Task: estimate the r²SCAN+D3(BJ) result for C6Cl2N2S4 (P21/c) (at a pressure of 2 GPa).
Answer: longest distance from Cl to its first shell of neighbours 1.708 Å and change in volume -9.876 %